HSE06 ΔSCF gives a Si atom (bonded to 4 O at 1.59 to 1.77 Å; 1.8 Å from the defect's centre; 4.2 Å into the amorphous Si4O5N2 from the interface) at an N vacancy (charge +1; 3.0 Å into the amorphous Si4O5N2 from the interface) in a stack of Si4O5N2-on-silicon system with (001) substrate orientation (remark: atoms' shifts narrowly missed their lab check; one small model of the interface; atoms move off their sites; the frozen core made Si's shifts 12% too large in test molecules) a Si 2p core-level shift relative to the same atom in the defect-free structure of 1.70 eV.